First-principles data

Q: What does DFT (PBEsol) give for BaSrZn2O2S2 [Amm2]?
A: The electron effective mass m* is 0.42 m₀.

Q: What does DFT (PBE) give for Ni3Pt3FePd [#115]?
A: The atomic volume is 13.5 Å³/atom.

Q: What does PBE+D3(BJ) give for Ga2SSe2 [P3m1] (at 3 GPa)?
A: The lattice parameter a is 3.608 Å, the lattice parameter c is 8.658 Å, the crystallographic density D_x is 5.604 g cm⁻³, the mean distance to the closest neighbouring atom is 2.470 Å and the mean Ga-site bond distance (CN = 6) is 2.567 Å.

Q: What does TPSS give for InBNP [#8]?
A: The mean density of states in a window of roughly ±0.2 eV centred on E_F is 0.174 states/eV per atom.

Q: What does PET-OMAD-S+D3(BJ) (machine-learned potential) give for AsSbSeTe2 [#160]?
A: The atomic volume is 26.0 Å³/atom.

Task: estimate the DFT-LDA result for ordered AlP0.5As0.5 [#115].
Answer: atomic volume 21.3 Å³/atom

Q: What does PET-MAD-S 1.6 (machine-learned potential) give for BaPbZrNbO6 [P4mm] (at 5 GPa)?
A: The atomic volume is 13.7 Å³/atom.

Q: What does r2SCAN meta-GGA give for Sn2ZrSiO8 [#156] (cell parameters taken from TiSn2SiO8)?
A: The theoretical minimum vertical band gap is 3.813 eV.